1. silicon carbide (SiC) [P6_3mc, #186], B_C at the C core of the vacancy-type Frank partial dislocation, 4H, 1/4[0001] Burgers vector, ⟨11-20⟩ line, (0001) fault, lowest core configuration found, one defect per 12.3 Å of dislocation line: r2SCAN meta-GGA (remark: not checked against measurements) core-site defect level (+1/0) above bulk Ev 0.97 eV, core-site defect level (0/-1) above bulk Ev 1.48 eV, bulk defect level (0/-1) above Ev 0.35 eV
2. silicon (Si) [Fd-3m, #227], V_Si at the 30° Shockley partial dislocation line, Burgers vector 1/6⟨112⟩, line along ⟨110⟩, glide plane (111), core structure: glide set, with its core atoms paired along the line, one defect per 15.4 Å of line: HSE06 on r2SCAN geometries (remark: not checked against measurements) bulk defect level (-1/-2) above Ev 0.94 eV
3. germanium (Ge) [Fd-3m, #227], Ge interstitial at the 30° Shockley partial dislocation, Burgers vector 1/6⟨112⟩, line along ⟨110⟩, glide plane (111), core structure: glide set, with its core atoms paired along the line, one defect per 16.1 Å of line: r2SCAN meta-GGA (remark: not checked against measurements) bulk defect level (+2/0) above Ev 0.17 eV
4. gallium phosphide (GaP) [F-43m, #216], Ga-site Mn at the 30° P-core Shockley partial, Burgers vector 1/6⟨112⟩, line along ⟨110⟩, glide plane (111), core structure: glide set, with its core atoms paired along the line, one defect per 15.4 Å of line: HSE06 on r2SCAN geometries (remark: not checked against measurements; includes the potential of a charged line, which depends on the cell) core-site defect level (0/-1) above bulk Ev 0.42 eV
5. gallium nitride (GaN) [P6_3mc, #186], N vacancy at the a-type threading edge dislocation, Burgers vector 1/3⟨11-20⟩, line along [0001], glide plane (1-100), core structure: 5/7 ring, one defect per 10.4 Å of line: r2SCAN meta-GGA (remark: not checked against measurements) core-site defect level (+1/0) above bulk Ev 1.32 eV, core-site defect level (0/-1) above bulk Ev 1.54 eV
6. gallium arsenide (GaAs) [F-43m, #216], As-site O at the 90° Ga-core Shockley partial, Burgers vector 1/6⟨112⟩, line along ⟨110⟩, glide plane (111), core structure: glide set, with the double-period reconstruction, one defect per 16.0 Å of line: HSE06 on r2SCAN geometries (remark: not checked against measurements; includes the potential of a charged line, which depends on the cell) core-site defect level (+1/-1) above bulk Ev 1.03 eV
7. carbon (C) [Fd-3m, #227], O_C at the 90° Shockley partial, Burgers vector 1/6⟨112⟩, line along ⟨110⟩, glide plane (111), core structure: glide set, with the double-period reconstruction, one defect per 10.1 Å of line: HSE06 on r2SCAN geometries (remark: not checked against measurements) bulk defect level (0/-1) above Ev 4.11 eV, bulk defect level (-1/-2) above Ev 5.13 eV